First-principles data

BaNi2P2 (space group I4/mmm), +1.2% biaxial strain in the (001) plane; DFT-r2SCAN; lowest zone-centre optic mode frequency (negative when imaginary): 81.41 cm-1
Ag1 Cu2 Ga1 (space group P4/mmm); MACE-MPA-0 (machine-learned potential); K_0: 111 GPa